Task: estimate the PBEsol+DMFT result for a (110)-cut slab of IrCo₂Al (about 7 Å thick).
Answer: calculated band gap 0.00 eV

Task: estimate the r2SCAN result for BaPtS6 in P-1.
Answer: V/N 30.0 A^3/atom

Task: estimate the PBEsol result for TiSi₃C₄ in Cm.
Answer: harmonic mean of the directional hole effective masses 1.236 m_0, Voigt–Reuss–Hill shear modulus 112.5 GPa, Young's modulus E in the Hill approximation 284.7 GPa, Hill-averaged Poisson ratio 0.266 and polycrystalline longitudinal sound velocity 10.16 km s⁻¹

Task: estimate the SCAN+rVV10 result for ZrCrB in P4/nmm.
Answer: V/N 12.7 A^3/atom

Q: What does r2SCAN give for a (100)-cut slab of Mn₂Pt₅Zn (about 8 Å thick ({110} on the underlying cubic axes), with Fe for the outermost Mn)?
A: The net magnetization is 1.14 μB/atom.

Q: What does HISS give for a (010)-oriented BaScAuS₃ surface in P2₁/m (3.9 Å film)?
A: The calculated lowest direct band-gap energy E_dir is 4.177 eV.

Q: What does LDA give for a neutral O vacancy (next to 3 Ga) in ZnGa2GeO6 in P-3m1 (40-atom cell, from the pure elements) (remark: doubtful: it includes the strain energy of another functional's geometry)?
A: The E_form is 4.71 eV.

Q: What does r2SCAN+SOC give for Cu3AgZn2Sn2S8 in P1?
A: The V/N is 20.7 A^3/atom.

Task: estimate the r2SCAN+rVV10 result for a neutral Zn vacancy defect (v_Zn) (13-fold site) in NiAg₂Zn₅ in I4/mmm (32-atom cell, from the pure elements).
Answer: E_form 0.16 eV

Q: What does HSE06 give for a Lu atom occupying a Sc lattice site (Lu_Sc) in ScCu₅ in F4̄3m (1 in 4)?
A: The substitution energy is -0.11 eV.

Q: What does r2SCAN give for a (100)-oriented MgHg₄STe₄ surface in I4̄m2 (6.8 Å film)?
A: The VBM depth below vacuum is 5.25 eV.

Task: estimate the r2SCAN+SOC result for TiIn in Pmma (remark: doubtful).
Answer: mean Fermi velocity ⟨v_F⟩ 2.275 10⁵ m/s